r²SCAN gives a W–vacancy defect pair (W_{Hf}–V_{Hf}) in monoclinic hafnium(IV) oxide (space group P21/c, No. 14) (total magnetization (μB): 1 for q = +1, 0 for q = 0, metastable minimum for q = 0) (remark: one charge is never the lowest (negative U); from an extrapolated curve; such barriers missed their lab check, and real ones can be far lower) a Marcus barrier for electron capture in charge state +1 of 0.94 eV.
r2SCAN+rVV10//rev-vdW-DF2 gives Co(acac)3 adsorbed on Si-terminated CoSi2(111) precovered with 6.1 H per nm² (1.49 nm² cell, acac: acetylacetonate) (remark: the same calculation in rev-vdW-DF2 missed its lab check on clean surfaces) an E_ad (negative = bound) of -1.00 eV and a shift in adsorption energy vs. the clean surface (positive if weaker) of 0.27 eV.
HSE gives F on N's site with added H near the interface of Al2O3 on GaN(0001) (4.7 Å deep in GaN, interface 1, Ga-face (0001) GaN/Al2O3) (remark: one site in one model; not checked against measurements) an energy released on binding a free H atom, with the defect in charge state +1 both before and after of 2.68 eV, an E_bind(H) (isolated-atom reference, exothermic positive, E_F at midgap of GaN) of 1.51 eV and an energy released on binding a free H atom with the Fermi level at the bottom of the GaN conduction band of 1.87 eV.
r²SCAN gives Si substituting for Ti at the coincidence interface of C54 TiSi2(001) with N-terminated TiN(111) (one antisite atom per 1.38 nm², matched at 7:19 surface cells, rotated by 4.2°, TiN strained by -3.1% and -3.6%, with a the shortest axis and c the longest) (remark: this method missed its lab check; an idealized interface, with no sites tried inside the TiN; may depend strongly on the coverage; the fracture surfaces are metastable; the host has moments that may be an artifact; the conductor would break within itself first) a ΔW_sep per antisite (Rice–Wang), antisite on the TiSi2 fracture surface, negative if embrittling of -2.13 eV and a ΔW_sep per area (antisite on the TiSi2 fracture surface) of -0.25 J/m2.
r²SCAN gives a Ga atom (bonded to 5 O; 3.78 Å from the defect) at an O vacancy (charge 0; the missing O was bonded to 2 Ga and 1 Zn; nearest metals Ga at 1.6 Å, Zn at 1.7 Å, Ga at 2.2 Å, Ga at 2.6 Å and In at 3.3 Å) in In-Ga-Zn oxide (amorphous, 1:4:1 metal atomic ratio) (remark: such values missed their lab check; a learned potential made the glass) a ⁷¹Ga quadrupolar coupling constant C_Q of 14.4 MHz and a quadrupolar asymmetry parameter η_Q of 0.71.
HISS predicts that a Si-site vacancy close to the interface of a HfO2/SiO2 bilayer on Si(001) (3.0 Å deep on the Si side of interface 1, upper Si(001)/SiO2, 4-fold Si-bonded site, Fermi level at the valence-band maximum of Si, relative to Si) (remark: one site in one model; a nearby site is lower; a lower state of another sort isn't counted; not checked against measurements) has a formation energy of the defect with charge q = 0 of 4.77 eV and a formation energy of the defect with charge q = -1 of 5.51 eV.
LAK on r2SCAN geometries gives a Zn atom (bonded to 4 O; 2.04 Å from the defect) at an O vacancy (charge +2; the missing O was bonded to 4 Zn; nearest metals Zn at 1.9 Å, Zn at 2.0 Å, Zn at 2.2 Å, Zn at 2.5 Å and Zn at 3.4 Å) in amorphous In-Ga-Zn oxide (In:Ga:Zn = 1:1:4) (remark: such values missed their lab check; a learned potential made the glass; includes a lasting rearrangement of the glass) a C_Q(⁶⁷Zn) of 29.9 MHz.
r2SCAN+rVV10 gives a shorted capacitor of tetragonal (P4mm) BaTiO3 (001) on SrO-ended SrRuO3(001) and under TiN(001) (17 cation planes thick, ending in TiO2, cubic perovskite SrRuO3 and rock-salt TiN strained to fit the film, abrupt single-domain model, polarized away from the top interface, planes counted from the interface that the polarization points away from) (remark: not checked against measurements; the top electrode is strained by up to 6.1%) an out-of-plane polar cation–anion displacement δ_z in cation plane 1 of 0.14 Å, an out-of-plane polar cation–anion displacement δ_z in cation plane 2 of 0.12 Å, an out-of-plane polar cation–anion displacement δ_z in cation plane 3 of 0.14 Å, an out-of-plane polar cation–anion displacement δ_z in cation plane 4 of 0.13 Å, an out-of-plane polar cation–anion displacement δ_z in cation plane 5 of 0.14 Å and an out-of-plane polar cation–anion displacement δ_z in cation plane 6 of 0.13 Å.
DD-RSH-CAM predicts that interstitial C in trigonal Te (space group P3121) (remark: an unsure finite-size correction; a lower state may be missing; spin-orbit coupling matters here, and is left out; a charge may not be stable; this method missed its lab check) has a donor ionization energy (+/0) of 0.31 eV and a charge-state transition level (0/−) under the CBM of 0.18 eV.
DD-RSH-CAM gives a substitutional Ru impurity at the Ge site (Ru_{Ge}) in rutile germanium(IV) oxide (space group P42/mnm, No. 136) a zero-phonon transition energy for electron capture by the q = +1 defect of 3.48 eV, a Franck–Condon shift for electron capture at charge +1 of 0.80 eV, an average phonon energy for electron capture in charge state +1 of 87 meV, a lower bound to the Huang-Rhys S factor for electron capture at a centre in charge state +1 of 9.1, a classical barrier height E_b for radiationless electron capture at defect charge +1 of 2.27 eV and an E_em (radiative e⁻ capture, initial charge +1) of 2.69 eV.
CCSD(T)//ωB97X-D3(BJ) predicts that the gas-phase dissociation AlMe2(StBu) → AlMe(StBu) + CH3 (remark: not checked against measurements) has a bond dissociation energy D_0 of 3.49 eV.
r2SCAN with HSE06 band edges predicts that a substitutional Nb impurity at the Al site (Nb_{Al}) in monoclinic Al7BN8 (space group Cm, No. 8) (ordered alloy, Wyckoff position 4b coordinated by 4 N atoms at 1.90 Å on average, in the growth limit that minimizes the defect formation energy, with Nb and Al chemical potentials of -0.81 and -1.41 eV referenced to the pure elements) (remark: the host itself is unstable; the chemical potentials are unsure; an unsure finite-size correction; not checked against measurements) has a defect formation energy at the valence band maximum (q = -4) of 22.71 eV.
r²SCAN gives an O atom (bonded to 2 Ga and 1 Zn at 1.87 to 2.01 Å) in a-Ga-Zn-O (cation ratio Ga:Zn = 1:1) (pristine structure from quench run 8) (remark: such values missed their lab check; a learned potential made the glass) a ¹⁷O quadrupolar coupling constant C_Q of -3.03 MHz and a quadrupolar asymmetry parameter η_Q of 0.88.
transition-state theory on r2SCAN+rVV10 gives one chlorine atom on suspended defect-free graphene (remark: not checked against measurements; bonds of the sheet break open; the atom probably desorbs more easily than it passes; rough, by a factor of ten or more; no tunnelling) a log10 of the rate constant in s⁻¹ for crossing the barrier through the sheet from the landing site at 25 °C of -221.0, a log₁₀ of the TST pre-exponential factor in s⁻¹ for through-sheet crossing from the landing site, 25 °C of 10.4, a log10 of the rate constant in s⁻¹ for crossing the barrier through the sheet from the landing site at 400 °C of -91.9 and a log₁₀ of the TST pre-exponential factor in s⁻¹ for through-sheet crossing from the landing site, 400 °C of 10.5.
r2SCAN on r2SCAN+rVV10 geometries gives a C atom (in a molecule with no bond to the surface; bonded to H and 2 C; one of 5 alike) of intact adsorbed PhSH on (0001) surface of ruthenium with every fcc hollow occupied by one hydrogen atom (coverage 0.99 × 10¹⁴ cm⁻²) a C Bader charge (ground state) of -0.07 e and a difference between the highest and lowest initial-state C 1s shifts of like atoms of 0.20 eV.
RPBE ΔSCF on r2SCAN+rVV10 geometries predicts that a C atom (in C12H9Co2O6; bonded to 3 H and C; one of 3 alike) of reacted dicobalt hexacarbonyl tert-butylacetylene (split into C12H9Co2O6 (on Pt) and H (on Pt)) on bare Pt(111) (coverage 0.94 per nm²) (remark: not checked against measurements; other products may be lower; a charge-transfer final state, so the main line may lie higher) has a core-level C 1s binding-energy shift (relative to C bonded to 3 H and C in gaseous CCTBA, after adding the adsorbate-free surface's work function) of -1.11 eV.